Computed values

Crystal & Case & Theory & Remark & Local spin population from Voronoi analysis [electrons] \\
\hline
ferroelectric orthorhombic hafnium oxide & La-for-Hf substitution neighboring a vacancy on the O sublattice, charge 0, spin 1/2, on the O site with 3 Hf at a mean 2.10 Å, about C1 symmetry, nucleus: La with 7 O at 2.30 to 2.82 Å, part of the defect, 3.68 Å from the atom with the most spin & PBEsol on HSE06 geometries & the electron may be partly the host's own & 0.199 \\